crystal	system	theory	remark	shortest Br_ads–Co_surf bond distance [angstrom]	largest Δd(Br-Si) on adsorption [angstrom]
SiBr4 on clean Co(0001)	molecularly adsorbed at 1.19 per nm²	r2SCAN+rVV10	at best metastable, as a reacted form is lower in r2SCAN+rVV10	2.81	0.031